Calculated properties

r2SCAN+rVV10 and r2SCAN predicts that SrCaP2 [P-62m] has a maximum e33 over all directions of 0.10 C/m2, a maximum longitudinal piezoelectric strain coefficient of 1.7 pC/N, a largest shear component of the piezoelectric strain tensor of 3.5 pC/N, a hydrostatic d coefficient magnitude of 0.0 pC/N, a maximum longitudinal piezoelectric voltage coefficient of 20.1 mV m/N and a highest thickness coupling coefficient k_t² of 0.1 %. r2SCAN + SOC predicts that valence-band holes in hexagonal ScAgGe [P-62m] (remark: The undoped crystal's own electrons and holes change the coefficient by 10 μV/K or more up to 10²⁰ per cm³ at 300 K, up to 10²¹ at 600 K and up to 10²¹ at 900 K, and the second set's often at heavier doping and lower temperature too. Those values, of which some even have their sign reversed, hang on the overlap, and on giving electrons and holes the same relaxation time. r2SCAN can close a real gap. HSE06 gives these bands no gap) has a Seebeck coefficient S at T = 300 K and doping concentration 1e+18 cm⁻³ of -16 μV K⁻¹, a Seebeck coefficient S at T = 300 K and doping concentration 1e+19 cm⁻³ of -16 μV K⁻¹, a Seebeck coefficient S at T = 300 K and doping concentration 1e+20 cm⁻³ of -13 μV K⁻¹ and a Seebeck coefficient S at T = 300 K and doping concentration 1e+21 cm⁻³ of 38 μV K⁻¹. r2SCAN+rVV10 gives orthorhombic silicon monotelluride [Cmc2_1] (at 300 K) a phonon frequency at which cumulative κ_lat reaches 50% of the total of 57 cm^-1 and a phonon frequency at which cumulative κ_lat reaches 90% of the total of 212 cm^-1. r²SCAN gives orthorhombic potassium triniobate [Cmcm] a phonon free energy Fph(50 K) of 67 meV atom⁻¹, a phonon free energy Fph(100 K) of 65 meV atom⁻¹, a phonon free energy Fph(200 K) of 55 meV atom⁻¹, a phonon free energy Fph(298 K) of 37 meV atom⁻¹, a phonon free energy Fph(600 K) of -55 meV atom⁻¹ and a phonon free energy Fph(1000 K) of -230 meV atom⁻¹. HSE gives cubic sodium thioarsenite [P2_13] an electronic contribution to the dielectric constant of 4.05, a real part of the refractive index of 2.01, a birefringence of 0.000, a normal-incidence reflectivity from ε∞ of 0.113 and an optical polarizability of 18.7 Å³ per formula unit. HSE06 + SOC gives valence-band holes in αII-vanadyl phosphate (remark: The holes are so heavy that they may hop rather than move in bands, which the calculation assumes) a Seebeck coefficient S at T = 300 K and doping concentration 1e+18 cm⁻³ of 844 μV K⁻¹, a Seebeck coefficient S at T = 300 K and doping concentration 1e+19 cm⁻³ of 645 μV K⁻¹, a Seebeck coefficient S at T = 300 K and doping concentration 1e+20 cm⁻³ of 447 μV K⁻¹ and a Seebeck coefficient S at T = 300 K and doping concentration 1e+21 cm⁻³ of 250 μV K⁻¹. r2SCAN+rVV10 predicts that tetragonal Ba5OSe4 [I4] has an rms atomic displacement of barium per Cartesian direction at 298 K of 0.123 Å, an rms atomic displacement of oxygen per Cartesian direction at 298 K of 0.193 Å and an rms atomic displacement of selenium per Cartesian direction at 298 K of 0.110 Å. r²SCAN gives hexagonal Y3MnAlS7 [P6_3] (remark: without LO-TO splitting) a highest Γ-point phonon frequency of 481 cm^-1.